Calculations on Bi2Sn6Se9 (Cmcm) with r2SCAN+rVV10 yield a calculated minimum direct band gap of 0.21 eV and a calculated SOC-corrected band gap of 0.00 eV. Calculations on RuCrAs (Pnma) with HSE06 yield a calculated minimum direct band gap of 0.38 eV.